| Formula | System | Method | Remark | Bader charge of the attacked As [e] | Bader charge of the leaving Se [e] |
|---|---|---|---|---|---|
| amorphous phase of As2Se3 | reaction As-Se + HF → As-F + H-Se of one molecule with one As-Se bond, at one 2.43 Å bond picked for a low product, with the attacked As bonded to 3 Se, and the leaving Se to 2 As at an angle of 88° to the bond, before the molecule comes | r2SCAN+rVV10 | a learned potential made the glass | 0.54 | -0.36 |